ZnIn2TiO6 [R3], -3% uniaxial strain along [0001]
functional: DFT-r2SCAN
remark: without LO-TO splitting
highest Γ-point phonon frequency: 683 cm^-1

CaScSe2 [P4/mmm]
functional: MACE-MPA-0 (machine-learned potential)
remark: without LO-TO splitting
highest Γ-point phonon frequency: 223 cm^-1

CoPt2 [Immm, no. 71]
functional: EAM (force field)
remark: without LO-TO splitting
highest Γ-point phonon frequency: 216 cm^-1

PdNiIn [P4/nmm], on the lattice of PdNiGe
functional: DFT-HSE06
remark: without LO-TO splitting
highest Γ-point phonon frequency: 303 cm^-1

GaAl3P3Sb [Cm, no. 8], at 1 GPa
functional: DFT-r2SCAN
remark: without LO-TO splitting
highest Γ-point phonon frequency: 431 cm^-1

WCu2Al [P4/mmm, no. 123]
functional: PET-OMAD-S (machine-learned potential)
remark: doubtful: it relaxed to a cell whose proportions differ from the given one's by over 8%; without LO-TO splitting
highest Γ-point phonon frequency: 288 cm^-1

TlSbF6 [C2/m], -0.5% biaxial strain in the (001) plane
functional: DFT-PBEsol
remark: without LO-TO splitting
highest Γ-point phonon frequency: 613 cm^-1

ScTaO4 (scandium tantalate) [C2/c, no. 15], in the unit cell of LuTaO4
functional: DFT-PBEsol
remark: without LO-TO splitting
highest Γ-point phonon frequency: 762 cm^-1

RhSi2 [Fm-3m, no. 225]
functional: DFT-HSE06
remark: without LO-TO splitting
highest Γ-point phonon frequency: 291 cm^-1

montroydite (mercury(II) oxide) [Pnma, no. 62], +3.38% shear deformation between [100] and [001]
functional: rVV10
remark: without LO-TO splitting
highest Γ-point phonon frequency: 534 cm^-1

MnFeGa [I4mm]
functional: DFT-PBEsol
remark: without LO-TO splitting
highest Γ-point phonon frequency: 267 cm^-1

NbPd [P4/mmm, no. 123]
functional: DFT (LDA)
remark: without LO-TO splitting
highest Γ-point phonon frequency: 210 cm^-1

Sc2Se3 (scandium(III) selenide) [Pnma, no. 62], under biaxial strain of +1.5% in the (001) plane
functional: DFT-PBEsol
remark: without LO-TO splitting
highest Γ-point phonon frequency: 270 cm^-1

TaPt2Cu [I4/mmm, no. 139]
functional: PET-OMAD-S (machine-learned potential)
remark: without LO-TO splitting
highest Γ-point phonon frequency: 176 cm^-1

Ca3SiO5 (tricalcium silicate) [P-43m, no. 215]
functional: MACE-MPA-0 (machine-learned potential)
remark: without LO-TO splitting
highest Γ-point phonon frequency: 894 cm^-1

Sr2CaCo3Si6 [C2/m, no. 12]
functional: DFT-PBEsol
remark: without LO-TO splitting
highest Γ-point phonon frequency: 392 cm^-1

TiNiGa [P-62m]
functional: MACE-MPA-0 (machine-learned potential)
remark: without LO-TO splitting
highest Γ-point phonon frequency: 242 cm^-1

AgTaCl6 [R-3, no. 148], at 1.5 GPa
functional: DFT-PBEsol
remark: without LO-TO splitting
highest Γ-point phonon frequency: 380 cm^-1

CdMgSSe [Cm, no. 8]
functional: DFT-r2SCAN
remark: without LO-TO splitting
highest Γ-point phonon frequency: 324 cm^-1

HfMoS4 [R3m, no. 160]
functional: r2SCAN+D3(BJ)
remark: without LO-TO splitting
highest Γ-point phonon frequency: 437 cm^-1

TiGe [Cmcm, no. 63]
functional: DFT-PBEsol
remark: without LO-TO splitting
highest Γ-point phonon frequency: 304 cm^-1

Sr3Bi2Se6 [R-3m], -1.5% uniaxial strain along [1-100]
functional: MACE-MPA-0+D3(BJ) (machine-learned potential)
remark: without LO-TO splitting
highest Γ-point phonon frequency: 198 cm^-1

rock-salt ScS [Fm-3m], -2.25% uniaxial strain along [001], other dimensions held
functional: DFT-PBEsol
remark: without LO-TO splitting
highest Γ-point phonon frequency: 375 cm^-1

In3AlAs3Sb [R3m, no. 160]
functional: DFT-r2SCAN
remark: without LO-TO splitting
highest Γ-point phonon frequency: 321 cm^-1